First-principles data

transition-state theory on HSE06-D3(BJ)//r²SCAN+rVV10 run on Si(111), with one H on each top Si atom, reaction Si-H* + AlCl3 → Si-AlCl2* + HCl (ligand exchange on a hydrogen-ended surface), 1.15 nm² cell (remark: not checked against measurements) finished: log10 of the rate of crossing the barrier in s⁻¹ (from the gas at 1 Torr, per free site, 100 °C) = -7.5, log10 of the rate of crossing the barrier in s⁻¹ (from the gas at 1 Torr, per free site, 200 °C) = -5.5, log10 of the rate of crossing the barrier in s⁻¹ (from the gas at 1 Torr, per free site, 300 °C) = -4.2, log10 of the rate of crossing the barrier in s⁻¹ (from the gas at 1 Torr, per free site, 400 °C) = -3.2, log10 of the rate constant of crossing the barrier in s⁻¹ (from the adsorbed state, 100 °C) = -6.7, log10 of the rate constant of crossing the barrier in s⁻¹ (from the adsorbed state, 200 °C) = -2.6
DFT (PBEsol) run on (0001) face of beta-Si3N4 carrying 6.0 NH2 sites and 6.0 NH sites per nm², band of the rock of NH2 bonded to Si (2 modes per cell) at the reacting site before the step N-H* + SiMe2(NMe2)2 → N-SiMe2(NMe2)* + HNMe2, lateral cell size 1.5 nm² (remark: not checked against measurements; less sure, as it couples to atoms that were held) finished: infrared intensity (per cell, field normal to the surface) = 3.3 km/mol
RPBE//r²SCAN+rVV10 run on pristine wurtzite ZnO(10-10), reaction ZnCl2(NH3)2* + 2 H* (on O) → Zn vacancy holding 2 H + ZnCl2(NH3)2(g) at a top Zn atom (originally bonded to 3 O), lateral cell area of 1.34 nm² (remark: not checked against measurements; a state may be metastable) finished: desorption energy of the etch product = 2.00 eV
r²SCAN-D4//ωB97X-D3(BJ) run on the gas-phase dissociation Pd(CO)4 → Pd(CO)3 + CO (remark: not checked against measurements) finished: bond dissociation energy at 0 K = 0.59 eV
r²SCAN (VASP) run on Ge [Fd-3m], As on Ge's site at the coherent twin boundary on (111), charge 0, with its carrier, as in a heavily doped crystal, relative to its site in the bulk (remark: not checked against measurements) finished: site energy (1.2 Å from the fault's middle, in hexagonal stacking) = -0.040 eV, site energy (2.1 Å from the fault's middle, in cubic stacking) = -0.036 eV, site energy (4.5 Å from the fault's middle, in cubic stacking) = 0.009 eV, site energy (5.3 Å from the fault's middle, in cubic stacking) = 0.000 eV
r²SCAN with spin–orbit coupling + Boltzmann transport with a constant relaxation time run on Ca2Ir2Si [C2/c], r2SCAN structure, axes b < c < a (remark: the same calculation in r2SCAN missed its lab check on Hall coefficients for a constant mean free path; so anisotropic that a polycrystal's value can lie far from the mean) finished: ordinary weak-field Hall coefficient at 295 K (negative if electron-like) (averaged over directions) = 1.79 ×10⁻¹⁰ m³/C
r²SCAN+rVV10 run on unsupported 12-cation-layer HfO2 (110) slab cleaved from the cubic Fm-3m phase, adsorbate-free, no symmetry breaking allowed (remark: not checked against measurements; keeps its phase only while its symmetry is held) finished: surface stress along the cell's 5.04 Å edge (positive if tensile) = -2.61 N/m, surface stress perpendicular to the cell's 5.04 Å edge (positive if tensile) = 6.43 N/m, magnitude of the shear surface stress along the cell's 5.04 Å edge = 0.03 N/m
DFT (r2SCAN) run on Cu [#225], F_Cu-N_i pair, supercell size: 108 sites (remark: not checked against measurements) finished: binding energy (of the most stable configuration found, positive if they attract) = 0.337 eV
RPBE ΔSCF on r²SCAN+rVV10 geometries run on bare (100) face of TiN, Cl atom (bonded to Ti of the surface) of reacted HCl (split into Cl (on Ti) and H (on Ti)), at a coverage of 0.86/nm² (remark: not checked against measurements; other products may be lower) finished: core-level Cl 2p3/2 binding-energy shift (relative to Cl bonded to H in gaseous HCl, after adding the adsorbate-free surface's work function) = -6.73 eV
ωB97M-V/SMD//B3LYP-D4 with 12 explicit outer waters and a learned potential's vibrations run on the aqueous conversion of [In(N2H5)(OH)(H2O)4]³⁺ (octahedral, singlet, ligand bound by 1 amine N, protonated at amine N) to [In(N2H4)(H2O)5]³⁺ (octahedral, singlet, ligand bound by 1 amine N), balanced by liquid water; ligand, in any protonation state: hydrazine (remark: not checked against measurements; unsure by about 10 kJ/mol) finished: standard Gibbs energy change at 25 °C = 19.0 kJ/mol
r²SCAN+rVV10 run on Al-doped polar orthorhombic Hf0.5Zr0.5O2 (Pca2₁) with Al on 6.25% of cation sites and charge-compensating vacancies on 1.56% of O sites, biaxially strained (+1%) (111) film, single Hf15Zr15Al2O63 SQS, coherent polarization reversal, O-crossing path through Pbcm (cation planes traversed) finished: volume per cation site (at the transition state) = 33.00 Å³, calculated band gap (at the transition state) = 3.78 eV
ωB97M-V//ωB97X-D3(BJ) run on the gas-phase dissociative electron attachment e⁻ + Mo(NCMe)2 → Mo(NCMe)⁻ + MeCN, NCMe: acetonitrile (remark: not checked against measurements; a ground state's spin is unsure) finished: thermochemical threshold energy at 0 K = -0.15 eV
ωB97M(2)//PBE0-D3(BJ) run on gas-phase reaction Mo(NH2)4 → Mo(NH2)3 + NH2 (remark: not checked against measurements) finished: bond dissociation enthalpy at 298 K = 311.1 kJ/mol
scalar-relativistic r²SCAN run on Zn + Tc system (two neutral atoms in free space), collision: head-on, energy: CM frame, electronic state: lowest found (remark: not checked against measurements; r2SCAN's free Tc atom has a configuration that isn't the lowest in CCSD(T)) finished: distance of closest approach (at 1 eV) = 2.001 Å, distance of closest approach (at 3 eV) = 1.823 Å, distance of closest approach (at 10 eV) = 1.585 Å, distance of closest approach (at 30 eV) = 1.340 Å, distance of closest approach (at 100 eV) = 1.063 Å
rev-vdW-DF2 run on the reaction CH3NHC* → CH3NC* + H* on Al/Co-terminated CoAl(110) (remark: not checked against measurements) finished: reaction energy (each species adsorbed separately) = -0.10 eV
ωB97M-V/SMD//B3LYP-D4 run on first transition state in the aqueous cleavage of the Zr-N bond of Zr(OH)3-NHZr(OH)3 (a cluster model of the oxidised surface of a nitride of Zr) by HF2⁻, 3 further explicit waters, etchant at 1 mol/L, a path on which the metal first binds the new group; at this point: Zr-F forms finished: Zr-N Wiberg bond order (bond to the leaving group) = 0.47, intrinsic atomic orbital charge on the central Zr = 1.77 e, intrinsic atomic orbital charge on the leaving N = -0.97 e, Zr-F Wiberg bond order (forming bond) = 0.07
r²SCAN+rVV10 run on one Co atom on free-standing monolayer h-BN with a single B vacancy, at 4% biaxial tension (remark: not checked against measurements; the atom falls into the opening, which then holds it; leaving the opening costs more) finished: barrier to pass through the sheet from where it lands = 0.00 eV
r²SCAN on r²SCAN+rVV10 geometries run on FSG (SiOF) with 7 at.% F (modeled as Si36F8O68), reaction Si-O + HF → Si-F + H-O of one molecule with one Si-O bond, one site chosen for a low-lying TS, d(Si–O) = 1.63 Å, ∠Si–O–Si = 132°, 4 O on the attacked Si, 2 Si on the leaving O (remark: not checked against measurements; the glass is a bond-switching model) finished: energy of the molecule beside the bond before it reacts (relative to the free gas and the empty glass) = -0.37 eV
DD-PBE0 run on substitutional N at the O site in low-density amorphous InGaZnO4 (ρ = 5.24 g/cm³), Fermi energy at the conduction band edge, ½N2 and ½O2 reference states, O site formerly bound to Ga (1.91 Å), Zn (1.95 Å), In (2.17 Å) (remark: a learned potential made the glass; not checked against measurements, and a related check on crystals missed; a single hole may be bound too weakly; one site in one model) finished: formation energy (charge 0) = 4.44 eV
hybrid DFT (HSE06) run on wurtzite GaN alloyed with Gd at 41.7% of the cation sites, zero external stress, random alloy modelled by one Ga28Gd20N48 SQS (remark: not checked against measurements) finished: static permittivity perpendicular to c (at fixed strain) = 12.29, static permittivity along c (at fixed strain) = 14.69
one-shot HSE06 on r²SCAN+rVV10 orbitals and geometries run on unsupported (101) nanosheet comprising 8 cationic layers of orthorhombic Pca21-ZrO2, P along c, adsorption of 1 OH⁻ on the P+ surface and 1 H⁺ on the P− surface per 37 Å² (remark: not checked against measurements; sensitive to the arrangement of H; the k-mesh can miss a band edge) finished: electron affinity (from the bulk band edge, polarization's positive face) = 1.38 eV, electron affinity (from the bulk band edge, polarization's negative face) = 1.33 eV
transition-state theory on CCSD(T)//PBE0-D3(BJ) run on the gas-phase reaction WO2HI → WO2 + HI (remark: not checked against measurements; the saddle lies below the separated products) finished: log10 of the high-pressure rate constant in s⁻¹ (200 °C) = -22.0, log10 of the high-pressure rate constant in s⁻¹ (300 °C) = -15.4, log10 of the high-pressure rate constant in s⁻¹ (400 °C) = -11.1
r²SCAN+rVV10 run on (0001) face of AlN with NH2 on three quarters of the surface aluminum atoms and NH3 on the remainder, after MoCl5 converts one N-H* site to N-MoCl4* with loss of HCl, reaction MoCl4* + H2 → MoHCl3* + HCl, lateral cell area: 1.00 nm² (remark: not checked against measurements; the polar slab has an unscreened field; the precursor's own reaction is doubtful) finished: activation barrier (from the adsorbed state) = 1.31 eV, transition-state energy (relative to the separated reactants) = 1.30 eV, reaction energy (from the separated reactants to the adsorbed products) = 0.63 eV, reaction energy (from the separated reactants to the separated products) = 1.08 eV, desorption energy of the gaseous product = 0.45 eV
RPBE//rev-vdW-DF2 run on the reaction CH3NH2* → CH2NH2* + H* on Co/Si-terminated CoSi2(110) finished: activation barrier from the adsorbed reactant = 1.38 eV, energy of the transition state relative to the gas-phase reactant = 0.72 eV